DFT results

formula; symmetry; case; experiment; method; result
wurtzite indium nitride; No. 186; -; a = 3.548 Å (hexagonal), density 6.88 g/cm³; PBEsol; "unit-cell edge length a 3.532 Å; unit-cell edge length c 5.707 Å; calculated density 6.940 g/cm^3; nearest-neighbor distance averaged over all atoms 2.153 Å; smallest first-neighbour distance of nitrogen 2.153 Å; d_max from N to its first coordination shell 2.162 Å"
tetragonal Pb2CdSn3Te6; No. 123; +0.5% uniaxial strain along [110]; -; PBEsol; "unit-cell edge length a 4.462 Å; unit-cell edge length c 18.79 Å; calculated density 7.317 g/cm^3; nearest-neighbor distance averaged over all atoms 3.080 Å; smallest first-neighbour distance of tin 3.054 Å; d_max from Sn to its first coordination shell 3.183 Å"
tetragonal ordered Mg0.25Hg0.25Zn0.5Te; No. 115; -0.75% uniaxial strain along [100]; -; PBE; conduction-band effective mass 0.07 m₀
HfZrRuN3; P-3m1; -; -; MACE-MPA-0 (machine-learned potential); ΔEf -0.99 eV/atom